Calculated properties

rigid-ion Morse (force field) predicts that B1 BaO (-1% biaxial strain in the (001) plane) has a cell volume per atom of 20.4 A^3/atom.
MACE-MPA-0 (machine-learned potential) predicts that HgLi2Br4 in P-42m, no. 111 has a cell volume per atom of 31.2 A^3/atom.
HISS gives ordered Sn3.5Si2.5C in R3m, no. 160 a cell volume per atom of 22.9 A^3/atom.
r²SCAN gives Cu3CoTi4 in P4mm, no. 99 a cell volume per atom of 13.8 A^3/atom.